r2SCAN+rVV10 gives C8H6Cl2LiN2O5 (P-1) a 2p orbital population per C atom (occupied states) of 2.3, a centre of gravity of the occupied C 2p states with respect to the top of the valence band of -5.95 eV, a 2p orbital population per O atom (occupied states) of 4.9, a centre of gravity of the occupied O 2p states with respect to the top of the valence band of -4.32 eV, a 2p orbital population per N atom (occupied states) of 3.5 and a centre of gravity of the occupied N 2p states with respect to the top of the valence band of -4.02 eV.
r2SCAN+rVV10 gives vanadium oxytrifluoride (VOF₃) (P2₁2₁2₁, No. 19) an electron DOS effective mass of 25 m0, an effective DOS Nc (T = 300 K) of 3.1e+21 cm^-3, an energy offset of the second conduction band from the first of 0.00 eV, a hole effective mass of 5.8 m0, a hole DOS effective mass of 5.7 m0 and a valence-band effective DOS at 300 K of 3.4e+20 cm^-3.
r2SCAN+rVV10 predicts that P1 Se2 Te1 Y4 (P2/m, No. 10) has a small-sphere absorption in water over the 400–700 nm range of 24 μm²/μm³ and a small-sphere absorption in water over the 700–1350 nm range of 12 μm²/μm³.
r2SCAN + spin-orbit coupling gives Fe1 Hf2 Ta1 (P4/mmm, No. 123) a magnetocrystalline anisotropy K of -2.11 MJ/m³, an E_MAE of -0.94 meV per magnetic atom and a spin magnetisation of 0.07 T.
r2SCAN+U predicts that Nb1 Ni1 O6 Sr2 (I4/m, No. 87) has a 3d orbital population per Ni atom (occupied states) of 8.0, a Ni 3d-band center vs. EF (occupied states) of -3.64 eV, a 4d orbital population per Nb atom (occupied states) of 2.6, a Nb 4d-band center vs. EF (occupied states) of -4.12 eV, a 2p orbital population per O atom (occupied states) of 5.1 and an O 2p-band center vs. EF (occupied states) of -2.64 eV.
HSE06 gives O8 Si2 Sr3 V1 (P-3m1, No. 164) a calculated minimum direct band gap of 3.75 eV.
HSE06 gives Ag2 F9 K3 Zn1 (C2/m, No. 12) a highest Ag on-site moment magnitude within atom-centered spheres of 0.55 μ_B and a highest F on-site moment magnitude within atom-centered spheres of 0.15 μ_B.
r2SCAN + spin-orbit coupling predicts that Ba2BeO3 (Cmce) has a spin-splitting energy ΔE (VB) of 0.00 meV, a k-linear spin-splitting coefficient of the valence band of 0.00 eV Å, a spin splitting of the conduction band of 0.00 meV and a k-linear conduction-band spin-splitting coefficient of 0.00 eV Å.